DFT results

Task: estimate the r²SCAN result for sodium yttrium indium chloride (NaYIn$_2$Cl$_6$) (space group R3).
Answer: volume 30 Å³/atom

Q: What does SevenNet-l3i5 (machine-learned potential) give for HfZr$_2$Ni$_3$ intermetallic (space group P4/mmm)?
A: The volume is 16 Å³/atom.

Task: estimate the PBEsol result for scandium indium aluminum nitride (ScIn$_2$AlN$_4$) (space group P2/m).
Answer: volume 11 Å³/atom

Task: estimate the r²SCAN result for Cd3ZnS3Te (space group P3m1).
Answer: volume 26 Å³/atom

Q: What does r²SCAN give for CuGa$_2$AsS$_2$ (space group I-4m2) (-1% uniaxial strain along [100])?
A: The volume is 20 Å³/atom.

Task: estimate the PBEsol result for NbCo intermetallic (space group Pmma).
Answer: volume 14 Å³/atom

Q: What does HSE06 give for MgLaNO (space group Pmc21)?
A: The volume is 16 Å³/atom.

Task: estimate the SOGGA result for potassium sodium copper oxide (KNa$_2$CuO$_2$) (space group I4/mmm).
Answer: volume 16 Å³/atom